First-principles data

We ran rev-vdW-DF2 on Co(CH<sub>3</sub>N(CH<sub>3</sub>)CH<sub>2</sub>CHN(CH<sub>3</sub>)CH<sub>3</sub>)(ads) on CoSi<sub>2</sub>(110) terminated by a mixed Co/Si layer and found that its intra-adsorbate C–C bond length is 1.53 Å.